DFT results

Q: What does r2SCAN give for La2(SO4)(SeO3)2 in C2/c?
A: The modulus of rigidity is 26 GPa and the Young's modulus (Y) is 68 GPa.

Q: What does r2SCAN give for monoclinic ordered Sn$_{0.5}$Ge$_{0.5}$O$_{2}$ in P2/c?
A: The modulus of rigidity is 112 GPa and the Young's modulus (Y) is 290 GPa.

Q: What does r2SCAN give for monoclinic VSbO$_{5}$ in P2$_{1}$/c?
A: The modulus of rigidity is 78 GPa and the Young's modulus (Y) is 191 GPa.

Q: What does r²SCAN+rVV10 give for rhombohedral VW$_{3}$Se$_{5}$S$_{3}$ in R3m?
A: The modulus of rigidity is 37 GPa and the Young's modulus (Y) is 90 GPa.

Task: estimate the r2SCAN result for Fe4AlSi3 in Im-3m.
Answer: modulus of rigidity 169 GPa and Young's modulus (Y) 417 GPa

Q: What does r2SCAN give for cubic Sc-Mg-Pt compound ScMgPt$_{2}$ in Fm-3m?
A: The modulus of rigidity is 28 GPa and the Young's modulus (Y) is 78 GPa.

Q: What does r²SCAN+U+rVV10 give for monoclinic tantalum vanadium oxide TaVO$_{5}$ in P2$_{1}$/c?
A: The modulus of rigidity is 38 GPa and the Young's modulus (Y) is 85 GPa.

Measurements on Al2SiO5 (sillimanite, Pnma) find a shear modulus of 95.1 GPa (single crystal, Voigt average from single-crystal constants, Brillouin scattering) and a Young's modulus of 235.9 GPa.
Q: What does PBEsol give for Al2SiO5 in I41/amd?
A: The modulus of rigidity is 111 GPa and the Young's modulus (Y) is 284 GPa.